[PBEsol] La4SbP2Se [P2/m, no. 10], neutral Sb antisite on the Se site, 32-atom cell, from the pure elements: defect formation energy = 1.9 eV
[sX-LDA] rubidium potassium magnesium hydride (RbKMgH4) [I4mm, no. 107]: calculated minimum direct energy gap = 4.060 eV
[LDA] Y-Ru-Zn compound Y3Ru2Zn [P4/mmm, no. 123], (110) slab, 4.8 Å film: WF = 2.7 eV
[PBEsol] strontium lanthanum gallium oxide (SrLaGaO4) [I4mm, no. 107], (100) slab, 7.7 Å film: VBM depth below vacuum = 4.6 eV